{"formula": "Ge2TeS", "sg": "P4/mmm", "xc": "PET-MAD-S 1.6 (machine-learned potential)", "formation energy referenced to the Fm-3m phases of GeS and GeTe [meV per atom]": 91.66}
{"formula": "SnSi4C5", "sg": "I-4m2", "case": "neutral interstitial tin, 50-atom cell, from the pure elements", "xc": "PET-MAD-S 1.6 (machine-learned potential)", "formation energy [eV]": 11.48}